Computed values

According to PET-MAD-S 1.6 (machine-learned potential), CSi4 [I4_1/amd, no. 141] has an elastic stiffness coefficient c44 of 88.62 GPa, a polycrystalline Poisson's ratio ν (Hill average) of 0.254, a hardness (Vickers, empirical estimate) of 10.44 GPa, a polycrystalline longitudinal sound velocity of 8.903 km s⁻¹, a transverse acoustic velocity v_T in polycrystalline form of 5.115 km s⁻¹ and a Debye temperature Θ_D from the average sound velocity of 676.4 K.